DFT results

We ran r2SCAN+rVV10 on a surface Si atom (bonded to 3 Si, and to I of the adsorbate; 0.4 Å below the adsorbate-free surface's top heavy atom; one of 2 alike) beside intact adsorbed HfI4 on clean Si(100)-p(2×2) with buckled dimers (coverage 0.85 per nm²) and found that its minimum Si–Si bond length is 2.34 angstrom, its upper end of the Si–Si bond-length range is 2.40 angstrom and its Si–I bond length to the adsorbate is 2.57 angstrom.